Calculated properties

compound	space group	system	experimental value	theory	remark	result
PdTeBr	C2/m, #12	-	-	r²SCAN+rVV10	-	mass per unit volume 6.600 g/cm^3; mean nearest-neighbor separation 2.555 Å; cell length a 13.21 Å; b 3.705 Å; c 7.622 Å; ∠(a, c) of the conventional cell 122.1 deg
Ti3MoMn4	Fmmm, #69	-	-	DFT (PBEsol)	-	mass per unit volume 7.503 g/cm^3; mean nearest-neighbor separation 2.537 Å; cell length a 5.881 Å; b 8.324 Å; c 16.61 Å; average of the 8 shortest interatomic distances from the Mo site 2.542 Å
LaScRh2Te2	P-4m2, #115	-	-	DFT (r2SCAN)	-	mass per unit volume 7.682 g/cm^3; mean nearest-neighbor separation 2.800 Å; cell length a 4.616 Å; c 6.543 Å; average of the 4 shortest interatomic distances from the La site 2.928 Å
CuFe2CoNi	P4mm	-	-	DFT (PBEsol)	-	mass per unit volume 8.955 g/cm^3; mean nearest-neighbor separation 2.470 Å; cell length a 2.485 Å; c 17.60 Å; average of the 12 shortest interatomic distances from the Cu site 2.509 Å
NaSbO3	Cmcm, #63	-	NaSbO3 (brizziite, R-3): density = 4.82 g/cm³ (specific gravity)	DFT (PBEsol)	-	mass per unit volume 5.522 g/cm^3; mean nearest-neighbor separation 2.065 Å; cell length a 7.675 Å; b 7.759 Å; c 7.787 Å; average of the 6 shortest interatomic distances from the Sb site 1.991 Å
Th2NAsO	Cm	-	-	hybrid DFT (HSE06)	-	mass per unit volume 9.568 g/cm^3; mean nearest-neighbor separation 2.490 Å; cell length a 13.96 Å; b 8.083 Å; c 9.886 Å; ∠(a, c) of the conventional cell 134.9 deg
CaLi	Pm-3m	-	-	DFT (r2SCAN)	-	mass per unit volume 1.214 g/cm^3; mean nearest-neighbor separation 3.470 Å; cell length a 4.006 Å; average of the 8 shortest interatomic distances from the Li site 3.470 Å
RbCoF3	P4/mmm, #123	-	RbCoF3 (perovskite (cubic), Pm-3m): density = 4.757 g/cm³ (295 K, X-ray)	DFT (r2SCAN)	-	mass per unit volume 4.872 g/cm^3; mean nearest-neighbor separation 2.213 Å; cell length a 4.080 Å; c 4.124 Å; average of the 12 shortest interatomic distances from the Rb site 2.895 Å
Ti3NbCu2	P4/mmm, #123	-	-	DFT (PBEsol)	-	mass per unit volume 6.744 g/cm^3; mean nearest-neighbor separation 2.673 Å; cell length a 3.153 Å; c 9.008 Å; average of the 13 shortest interatomic distances from the Cu site 2.824 Å
Cs3KRb2Te6	Imm2	-	-	DFT (PBEsol)	-	mass per unit volume 3.852 g/cm^3; mean nearest-neighbor separation 3.264 Å; cell length a 6.639 Å; b 17.11 Å; c 10.43 Å; average distance from the Te site to its first coordination shell 2.788 Å
Ta5VRhNi	P1, #1	P1-ordered, unlike-pair fraction 50%	-	DFT (r2SCAN)	-	mass per unit volume 14.45 g/cm^3; mean nearest-neighbor separation 2.583 Å; cell length a 7.113 Å; b 7.117 Å; c 8.736 Å
ScMn3Ag12	P4/mmm, #123	-	-	DFT (PBEsol)	not the ground state	mass per unit volume 9.344 g/cm^3; mean nearest-neighbor separation 2.845 Å; cell length a 4.061 Å; c 16.21 Å; average of the 12 shortest interatomic distances from the Ag site 2.870 Å
SnSe2	R-3m, #166	-	SnSe2 (trigonal, P-3m1): density = 6.01 g/cm³	r²SCAN+D3(BJ)	-	mass per unit volume 5.731 g/cm^3; mean nearest-neighbor separation 2.711 Å; cell length a 3.824 Å; average of the 6 shortest interatomic distances from the Sn site 2.711 Å
Zr5TaSiC3	P3m1, #156	-	-	DFT (r2SCAN)	-	mass per unit volume 7.026 g/cm^3; mean nearest-neighbor separation 2.360 Å; cell length a 3.270 Å; c 17.89 Å; average distance from the Zr site to its first coordination shell 2.624 Å
C6H8FNSe2	P4_1, #76	-	-	HSE06+D3	-	mass per unit volume 2.318 g/cm^3; mean nearest-neighbor separation 1.195 Å; cell length a 6.983 Å; c 15.93 Å; average of the 2 shortest interatomic distances from the Se site 1.952 Å
Ru5Co	Pmmm	-	-	DFT (PBEsol)	-	mass per unit volume 12.14 g/cm^3; mean nearest-neighbor separation 2.572 Å; cell length a 2.642 Å; b 3.711 Å; c 7.869 Å; average of the 8 shortest interatomic distances from the Ru site 2.623 Å